Computed values

| crystal | symmetry | method | remark | formation energy per atom [eV atom⁻¹] | measured |
|---|---|---|---|---|---|
| Zr2VC2N | P-3m1 | PET-OMAD-S (machine-learned potential) | - | -1.13 | - |
| Al2 Se3 | Cc, No. 9 | SOGGA | - | -0.74 | formation enthalpy -566.9 kJ/mol (monoclinic, 298.15 K) |
| Cd2 Cl1 I2 Mg1 Sb1 | Pm, No. 6 | HSE06 | - | -0.79 | - |
| Cr1 Ti5 | P1̄, No. 2 | PBEsol | - | 0.05 | - |
| ordered Zn₀.₂₅Cd₀.₂₅Hg₀.₅S | I4̄, No. 82 | HSE06 | - | -0.56 | - |
| Be1 S1 Te3 Zn3 | R3m, No. 160 | PBEsol | - | -0.46 | - |
| Ca3 Cd1 O4 | Pm3̄m, No. 221 | vdW-DF | - | -2.82 | - |
| Cd5 Te6 Zn1 | P31m, No. 157 | r2SCAN | - | -0.56 | - |
| Re3S3Se2Te | Cm | HSE06+D3(BJ) | - | -0.33 | - |
| Ru1 W3 | Pm3̄n, No. 223 | HSE06 | doubtful: it includes the strain energy of another functional's geometry | 0.12 | - |
| C1 N5 Ti2 V4 | P3m1, No. 156 | TM | doubtful: it includes the strain energy of another functional's geometry | -1.13 | - |
| TiTaC | P21/m | PBEsol | - | -0.66 | - |
| Au2 Pd1 Ti1 | Pmmn, No. 59 | SCAN | doubtful: it includes the strain energy of another functional's geometry | -0.60 | - |
| S2 Sn1 Te2 Ti1 | P3m1, No. 156 | r2SCAN | doubtful: it includes the strain energy of another functional's geometry | -0.67 | - |
| NbPt3 | Pm-3m | r2SCAN | - | -0.56 | - |
| Ga1 Ge1 La1 Rh2 | I4mm, No. 107 | r2SCAN | - | -0.95 | - |
| Ba1 Li1 P1 | P6̄m2, No. 187 | PBEsol | - | -0.92 | - |
| Bi2 Mg1 O6 | P3̄1m, No. 162 | PBEsol | - | -1.26 | - |
| ordered Rb₀.₅K₂.₅P | P3m1, No. 156 | r2SCAN+rVV10 | doubtful: it includes the strain energy of another functional's geometry | -0.34 | - |
| Rb5CuO2Te | P4/mmm | WC | doubtful: it includes the strain energy of another functional's geometry | -1.04 | - |
| Mo2 N3 Ta1 | R32, No. 155 | MS-B86bl | - | -0.43 | - |
| Be1 Mg2 Te6 Zn3 | P3m1, No. 156 | PBEsol | - | -0.49 | - |
| In3 O6 Sc1 | Pmn2₁, No. 31 | PBEsol | - | -1.96 | - |
| Ag1 Au1 | P6̄m2, No. 187 | TPSS | - | -0.03 | Ag0.5Au0.5 (alloy, Fm-3m): formation enthalpy -0.95 kcal/mol (solid solution) |
| Ag1 Si1 Sr2 | Amm2, No. 38 | vdW-DF3-opt1 | doubtful: it includes the strain energy of another functional's geometry | -0.35 | - |
| Cu1 W1 | P6₃/mmc, No. 194 | PET-MAD-S 1.6 (machine-learned potential) | - | 1.20 | - |
| Fe1 Rh2 Sc3 | P4/mmm, No. 123 | PET-OMat-S (machine-learned potential) | - | -0.68 | - |
| S2 Sc2 Te1 | Cc, No. 9 | PET-OMAD-S (machine-learned potential) | - | -1.65 | - |
| Pd1 Ti1 Zr1 | Cmcm, No. 63 | PBEsol | - | -0.44 | - |
| S2 Sb1 | C2/m, No. 12 | rev-vdW-DF2 | - | -0.29 | - |
| ordered CoAlSi₀.₅Ge₀.₅ | Imma, No. 74 | GAM | doubtful | -0.23 | - |
| Au1 Pd1 Sn1 | F4̄3m, No. 216 | N12 | - | -0.11 | - |